{"compound": "TiN(111), with a full layer of O in the places of the next N, and H on one O in three versus methylated amorphous SiO2 (a model of SiOCH), with 2.8 Si-CH3 and 1.4 OH per nm²", "system": "initial uptake of bis(ethylcyclopentadienyl)ruthenium after the inhibitor (dimethylamino)trimethylsilane (100 Pa; a full layer wherever it stays), precursor at 10 Pa", "method": "transition-state theory on r2SCAN+rVV10 (no better than guessing on published processes)", "remark": "this method missed its lab check on sticking probabilities; first steps on ideal surfaces, not a film's selectivity; one patch of a glass that a learned potential made; the slab may have a lower form; this approach missed its lab check on selectivity; uptake on oxidised TiN is rough", "log10 of the uptake rate on oxidised TiN over that on SiOCH (250 °C)": 9.0, "log10 of the uptake rate on oxidised TiN over that on SiOCH (350 °C)": 6.9}